ScIn2YN4 (space group No. 12) by DFT (LDA) (remark: doubtful) -> direction-averaged hole mass m_h (harmonic mean) 0.407 m_0
Pb2BiTaO6 (space group No. 25) by rev-vdW-DF2 (remark: doubtful) -> direction-averaged hole mass m_h (harmonic mean) 1.366 m_0
tetragonal calcium chloride by DFT-PBE -> direction-averaged hole mass m_h (harmonic mean) 2.286 m_0
hexagonal sodium antimonide (space group No. 194) by WC -> direction-averaged hole mass m_h (harmonic mean) 0.194 m_0
Ca2AlAsO6 (space group No. 225), external pressure of 6 GPa by DFT-PBEsol -> direction-averaged hole mass m_h (harmonic mean) 0.896 m_0
CsCu2Cl3 (space group No. 63), under biaxial strain of +4.5% in the (001) plane, other dimensions fixed by DFT-PBEsol (remark: doubtful) -> direction-averaged hole mass m_h (harmonic mean) 3.842 m_0
PbMgSSe (space group P3m1) by DFT-PBE -> direction-averaged hole mass m_h (harmonic mean) 3.439 m_0
ZnSnO2 (space group No. 99) by vdW-DF2 (remark: doubtful) -> direction-averaged hole mass m_h (harmonic mean) 1.486 m_0
Sc4In3N7 (space group No. 12), -1% uniaxial strain parallel to [010] by optB88-vdW -> direction-averaged hole mass m_h (harmonic mean) 0.471 m_0
YGaN2 (space group No. 156) by DFT-r2SCAN (remark: doubtful) -> direction-averaged hole mass m_h (harmonic mean) 1.691 m_0
SrPbTi2O6 (space group No. 107) by mBJ (remark: doubtful) -> direction-averaged hole mass m_h (harmonic mean) 1.058 m_0
M'-yttrium tantalate, external pressure of 10 GPa by MS2 -> direction-averaged hole mass m_h (harmonic mean) 1.845 m_0